First-principles data

## ReCr2O6 [P42/mnm]
DFT (r2SCAN) results
magnetization M: 0.78 μB per atom

## WFe5Al4 [P4/mmm], (101) surface, 5.6 Å film
hybrid DFT (HSE06) results
magnetization M: 0.81 μB per atom

## HoCuAs2 [P4/nmm], (101) surface, 3.6 Å film
DFT (PBEsol) results
magnetization M: 0.91 μB per atom

## TiNaCs$_2$Br$_6$, film, in (110) orientation,, about 8 Å thick, with Cl for the outermost Br
DFT (r2SCAN) results
magnetization M: 0.10 μB per atom

## PdPt$_4$Fe$_5$(110) surface [P4/mmm], 7.6 Å film
HSE03 results
magnetization M: 1.88 μB per atom

## Ir3Co, (100) film, about 8 Å thick, with Ni for the outermost Co
hybrid DFT (HSE06) results
magnetization M: 0.65 μB per atom

## Al$_6$NiFe$_5$(010) surface [Cmmm], 12.1 Å film
DFT (PBEsol) results
magnetization M: 0.32 μB per atom

## Eu2PBr [R-3m], (10-10) surface, 7.3 Å film
hybrid DFT (HSE06) results
magnetization M: 3.50 μB per atom